{"compound": "Na2LiPO4", "space_group": "#82", "method": "r²SCAN+rVV10", "D_calc [g/cm^3]": 2.71, "energy relative to the most stable decomposition products [meV/atom]": 19, "atomisation energy per atom [eV per atom]": 4.81}
{"compound": "KSc2Cu3P4", "space_group": "#156", "method": "r²SCAN+rVV10", "D_calc [g/cm^3]": 4.06, "energy relative to the most stable decomposition products [meV/atom]": 100, "atomisation energy per atom [eV per atom]": 4.35, "electronic density of states at the Fermi level N(E_F) [per eV per atom]": 0.35}
{"compound": "AlTh2TaO8", "space_group": "#3", "method": "DFT-r2SCAN", "D_calc [g/cm^3]": 8.64, "energy relative to the most stable decomposition products [meV/atom]": 67, "atomisation energy per atom [eV per atom]": 7.48}
{"compound": "SrTl4", "space_group": "#139", "method": "DFT-r2SCAN", "D_calc [g/cm^3]": 9.72, "energy relative to the most stable decomposition products [meV/atom]": 69, "atomisation energy per atom [eV per atom]": 2.22, "electronic density of states at the Fermi level N(E_F) [per eV per atom]": 0.46}
{"compound": "Mn2TlAsSe", "space_group": "I4mm", "method": "DFT-r2SCAN", "D_calc [g/cm^3]": 6.38, "energy relative to the most stable decomposition products [meV/atom]": -17, "atomisation energy per atom [eV per atom]": 3.36}
{"compound": "Th2Pd2S", "space_group": "I4/mmm", "method": "r²SCAN+rVV10", "D_calc [g/cm^3]": 10.73, "energy relative to the most stable decomposition products [meV/atom]": 2, "atomisation energy per atom [eV per atom]": 6.30, "electronic density of states at the Fermi level N(E_F) [per eV per atom]": 0.36}
{"compound": "Ag2TaNbO6", "space_group": "#146", "method": "DFT-r2SCAN", "D_calc [g/cm^3]": 7.98, "energy relative to the most stable decomposition products [meV/atom]": 14, "atomisation energy per atom [eV per atom]": 5.87}
{"compound": "WTeO5", "space_group": "#4", "method": "r²SCAN+rVV10", "D_calc [g/cm^3]": 6.26, "energy relative to the most stable decomposition products [meV/atom]": 35, "atomisation energy per atom [eV per atom]": 5.37}
{"compound": "ZnAl", "space_group": "#194", "method": "DFT-r2SCAN", "D_calc [g/cm^3]": 5.05, "energy relative to the most stable decomposition products [meV/atom]": 29, "atomisation energy per atom [eV per atom]": 2.50, "electronic density of states at the Fermi level N(E_F) [per eV per atom]": 0.26}
{"compound": "HC(NH2)2SnBr3", "space_group": "#38", "method": "r²SCAN+rVV10", "D_calc [g/cm^3]": 3.22, "energy relative to the most stable decomposition products [meV/atom]": 75, "atomisation energy per atom [eV per atom]": 3.56}
{"compound": "Ru2TaGe", "space_group": "#12", "method": "DFT-r2SCAN", "D_calc [g/cm^3]": 12.87, "energy relative to the most stable decomposition products [meV/atom]": 21, "atomisation energy per atom [eV per atom]": 6.52, "electronic density of states at the Fermi level N(E_F) [per eV per atom]": 0.03}
{"compound": "Mg2PdPt4Zn3", "space_group": "#47", "method": "DFT-PBEsol", "D_calc [g/cm^3]": 13.03, "electronic density of states at the Fermi level N(E_F) [per eV per atom]": 0.20}
{"compound": "SrInGa", "space_group": "#194", "method": "DFT-r2SCAN", "D_calc [g/cm^3]": 5.15, "atomisation energy per atom [eV per atom]": 2.89, "electronic density of states at the Fermi level N(E_F) [per eV per atom]": 0.45}
{"compound": "LaCoGe2Si", "space_group": "#107", "method": "DFT-r2SCAN", "D_calc [g/cm^3]": 6.86, "energy relative to the most stable decomposition products [meV/atom]": 78, "atomisation energy per atom [eV per atom]": 4.79, "electronic density of states at the Fermi level N(E_F) [per eV per atom]": 0.36}
{"compound": "Li2BaGe2", "space_group": "I4/mmm", "method": "r²SCAN+rVV10", "D_calc [g/cm^3]": 4.33, "energy relative to the most stable decomposition products [meV/atom]": 50, "atomisation energy per atom [eV per atom]": 3.23, "electronic density of states at the Fermi level N(E_F) [per eV per atom]": 0.52}
{"compound": "Rb2Zn3GaP4", "space_group": "#21", "method": "DFT-r2SCAN", "D_calc [g/cm^3]": 4.09, "energy relative to the most stable decomposition products [meV/atom]": 51, "atomisation energy per atom [eV per atom]": 2.68, "electronic density of states at the Fermi level N(E_F) [per eV per atom]": 0.27}